First-principles data

[r2SCAN+rVV10] pristine Cu(111), Cl atom (bonded to Sb) of intact adsorbed SbCl3, coverage 1.14 per nm² (remark: at best metastable, as a reacted form is lower): bond length Cl-Sb = 2.40 Å, height above the adsorbate-free surface's top heavy atom = 4.8 Å
[PBE0-D3(BJ) on r2SCAN+rVV10 geometries] hydrogenated amorphous silicon carbonitride (SiCN:H) with 21% H (modelled as Si46N32C26H28), reaction Si-H + NH3 → Si-NH2 + H2 of one molecule with one Si-H bond, at one 1.47 Å bond picked as typical, with the attacked Si bonded to 1 H, 2 N and 1 C, and the leaving H to 1 Si (remark: the glass is a bond-switching model; this glass's gap and easiest reactions may be those of defects; the highest of 2 saddles): calculated gap of the cell at Γ (at the transition state) = 4.29 eV
[r2SCAN meta-GGA] Hf0.5Zr0.5O2 (polar orthorhombic, Pca2_1) with Al on 6.25% of cation sites and O-site vacancies of which 1.56% of O sites are compensating and 3.12% uncompensated, stress-free, one quasi-random Hf15Zr15Al2O61 cell, uniform polarization reversal through the tetragonal structure (remark: not checked against measurements): switching barrier = 64.1 meV per formula unit, energy of the reversed state relative to the start, with the dopants left in place = 56.0 meV per formula unit, spontaneous polarization (half the charge switched along c) = 48.2 μC/cm²
[r2SCAN+rVV10//rev-vdW-DF2] the reaction CCC* → C2* + C* on Si-terminated Mo3Si(110) (remark: the same calculation in rev-vdW-DF2 missed its lab check): activation barrier from the adsorbed reactant = 1.30 eV
[r2SCAN+rVV10] AlN(0001), with NH2 on three in four of the top Al atoms and NH3 on the rest, band of the N-H stretch of hydrogen-bonded NH3 bonded to Al (the lower in wavenumber of 2 such; 3 modes per cell), 1.0 nm² cell (remark: the slab has an unscreened polarization field; rough for a hydrogen-bonded group): anharmonic wavenumber (Morse estimate) = 2693 cm-1
[DFT (PBEsol)] Lu-doped wurtzite Ga0.75Sc0.25N with Lu on 8.33% of cation sites, stress-free, one quasi-random Ga32Sc12Lu4N48 cell, lowest unconstrained path found for polarization reversal in 48 formula units (remark: not checked against measurements): switching barrier = 76.6 meV per formula unit
[B2GP-PLYP-D3(BJ)//ωB97X-D3(BJ)] the gas-phase dissociative ionization e⁻ + Cu(acac)(CNMe) → Cu(acac) + CNMe⁺ + 2 e⁻, CNMe: methyl isocyanide, acac: acetylacetonato (remark: not checked against measurements): thermochemical threshold energy at 0 K = 13.20 eV
[ωB97M-V//ωB97X-D3(BJ)] gas-phase EI fragmentation AsOI + e⁻ → [AsO]⁺ + I + 2e⁻ (remark: not checked against measurements): thermochemical threshold energy at 0 K = 10.38 eV